DFT results

Within GGA-PBE, rhombohedral PtNi2Cu4 (R3m) (+2% uniaxial strain along [0001]) is found to have a density of states within about 0.2 eV of the Fermi energy of 0.666 states/eV per atom, an E_strained − E_unstrained of 3.428 meV atom⁻¹ and a uniaxial stress (tension positive) of 4.551 GPa. orthorhombic CsLaZr2O6 (Amm2) (-2% uniaxial strain along [010]) was studied in r²SCAN, where its calculated VBM–CBM gap equals 3.58 eV. argutite (GeO2) (-1% uniaxial strain along [001]) was studied in GGA-PBEsol, where its average electron effective mass equals 0.24 m_0. Within PET-OMAD-S (machine-learned potential), SnSi5C3Ge3 (P3m1) is found to have an enthalpy of formation of 0.34 eV atom⁻¹.